crystal & system & method & d(Ge–F) of the new bond in the product [angstrom] & d(Ge–H) of the new bond in the product [angstrom] \\
\hline
Ge(110) with a monolayer of F (one on each outermost Ge atom) & etch step (*Ge)(*GeF)2GeF + HF(g) → (*GeF)2GeF2 + *GeH (HF breaking the Ge-Ge back bond), 1.36 nm² cell & r²SCAN+rVV10 & 1.74 & 1.54 \\